First-principles data

Q: What does r2SCAN+rVV10 give for the band of the bend of OH bonded to Hf and Si (the lower in wavenumber of 2 such; one mode per cell) at the reacting site before the step Hf-O-H* + TiCl4 → Hf-O-TiCl3* + HCl (earlier: HfCl4 binds at O-H and loses Cl as HCl, then H2O replaces the grafted group's Cl with OH, releasing HCl (three times)) on α-cristobalite SiO2(101) slab bearing 4.9 single silanols (≡Si-OH) per square nanometer of surface (A_cell = 1.6 nm²) (remark: such values missed their lab check in r2SCAN+rVV10; less sure, as it couples to atoms that were held)?
A: The harmonic vibrational wavenumber ν̃ is 521 1/cm.